Simulation summary

With MEAM (force field), we obtain for Co2Pd in Immm (+1.5% (001) biaxial strain) a strain energy of 7.126 meV/atom and an average of the two in-plane principal stresses (tension taken as positive) of 6.044 GPa.